Calculated properties

GGA-PBEsol predicts that CdOZr3 (space group Cmcm) has a heat of formation of -1.20 eV per atom. r²SCAN gives AuEu2Sb3Zn2 (space group P63/mmc) (at p = 0.5 GPa) a magnetic moment per atom of 1.74 μB/atom. r²SCAN predicts that CaIrAlSn (space group Cmc21) (at 2 GPa) has a computed energy band gap of 0.00 eV. GGA-PBEsol predicts that BaTi2O5 (space group Pnma) (-0.8% uniaxial strain along [010]) has a m_e* of 1.72 mₑ. GGA-PBEsol predicts that Co2Ni3 (space group C2/c) has a magnetic moment per atom of 1.05 μB/atom. HSE06 predicts that AuGaS2 (space group I-42d) has a V/N of 21.2 Å³ per atom. HSE06 predicts that Fe2Mn3Ni2 (space group Imm2) (at p = 5 GPa) has a magnetic moment per atom of 2.58 μB/atom. rev-vdW-DF2 predicts that C2Pb2Sn (space group Imm2) has a V/N of 21.5 Å³ per atom. TASK gives C6Ge6Si3Sn (space group Pm) a m_e* of 0.27 mₑ. r²SCAN gives Hf2O8Pb2Zr (space group C2/m) (at p = 10 GPa) an a of 11.62 Å, a unit cell dimension b of 6.318 Å, a c-axis length of 5.453 Å, a density of 8.776 g/cm³, a mean NN distance of 2.092 Å and a distance from oxygen to the closest atom in its first coordination shell of 2.015 Å. HSE12s predicts that C3H3N7S3 (space group P-1) (remark: doubtful) has a m_e* of 1.38 mₑ. GGA-PBEsol predicts that IrMg3O6 (space group R-3) has a V/N of 10.8 Å³ per atom. PET-OMat-S (machine-learned potential) gives Zr3O (space group R-3c) (+0.75% uniaxial strain along [11-20]) a strain energy per atom of 0.386 meV atom⁻¹ and a uniaxial stress σ (positive in tension) of 0.919 GPa. r²SCAN gives Ag3InO8P2 (space group C2/m) (+3% biaxial (001) strain at constant perpendicular cell length) a m_e* of 0.45 mₑ. HSE06 predicts that Cd4Se5Sn4Te3 (space group Cmm2) has a computed E_g^dir of 1.144 eV. AM05 gives TaW7 (space group Cmmm) a density of states within about 0.2 eV of the Fermi energy of 0.395 states/eV per atom.